{"formula": "Ta3Ru4Al", "sg": "R-3m", "case": "(11-20) surface, 10.9 Å film", "xc": "PBEsol", "electronic density of states near the Fermi level (within about 0.2 eV) [states/eV per atom]": 0.556}
{"formula": "La3FeC3", "sg": "Cmcm", "case": "(100) surface, 8.6 Å film", "xc": "r2SCAN", "electronic density of states near the Fermi level (within about 0.2 eV) [states/eV per atom]": 0.402, "degree of spin polarisation around EF [%]": 58.47, "maximum spin magnetic moment on a single atom [Bohr magnetons]": 1.512}
{"formula": "Hf4MoPd", "sg": "P4/mmm", "case": "(110) surface plane, 4.7 Å film", "xc": "r2SCAN", "remark": "doubtful", "electronic density of states near the Fermi level (within about 0.2 eV) [states/eV per atom]": 0.967}
{"formula": "In4SbTe3", "sg": "I4/mmm", "case": "(100) surface, 12.3 Å film", "xc": "r2SCAN+SOC", "electronic density of states near the Fermi level (within about 0.2 eV) [states/eV per atom]": 0.342}
{"formula": "CaPd4Sn2", "sg": "I4/mcm", "case": "(101) surface, 14.5 Å film", "xc": "PBEsol", "electronic density of states near the Fermi level (within about 0.2 eV) [states/eV per atom]": 0.407}
{"formula": "Mg2La3In", "sg": "P4/mmm", "case": "(110) surface, 5.5 Å film", "xc": "r2SCAN+rVV10", "electronic density of states near the Fermi level (within about 0.2 eV) [states/eV per atom]": 1.140}
{"formula": "NbMo2", "sg": "I4/mmm", "case": "(001) surface, 14.3 Å film", "xc": "HSE06", "electronic density of states near the Fermi level (within about 0.2 eV) [states/eV per atom]": 0.913}
{"formula": "Nb2WMo6", "sg": "C2/m", "case": "(110) surface, 8.4 Å film", "xc": "PBEsol", "electronic density of states near the Fermi level (within about 0.2 eV) [states/eV per atom]": 0.904}
{"formula": "Pt2CuIn", "sg": "I4/mmm", "xc": "HSE12s", "electronic density of states near the Fermi level (within about 0.2 eV) [states/eV per atom]": 0.226, "avg. Fermi velocity vF [10⁵ m/s]": 11.95}
{"formula": "Ti5Rh4Pt", "sg": "P4/mmm", "case": "(110) surface plane, 8.2 Å film", "xc": "r2SCAN+SOC", "electronic density of states near the Fermi level (within about 0.2 eV) [states/eV per atom]": 1.003}
{"formula": "BaZn3Ga", "sg": "I4mm", "case": "(100) surface, 6.7 Å film", "xc": "BEEF-vdW", "remark": "doubtful", "electronic density of states near the Fermi level (within about 0.2 eV) [states/eV per atom]": 0.677}
{"formula": "RhPdBi4", "sg": "P4/mmm", "case": "(101) surface plane, 7.7 Å film", "xc": "LDA", "electronic density of states near the Fermi level (within about 0.2 eV) [states/eV per atom]": 0.542}